With AM05, we obtain for Cd$_{2}$Mg$_{4}$S$_{5}$O in Cm (remark: doubtful: it includes the strain energy of another functional's geometry) an energy of mixing ΔE$_{mix}$ (reference states: CdMg$_{2}$O$_{3}$ and CdMg$_{2}$S$_{3}$, both in space group P3m1) of 35.16 meV atom⁻¹.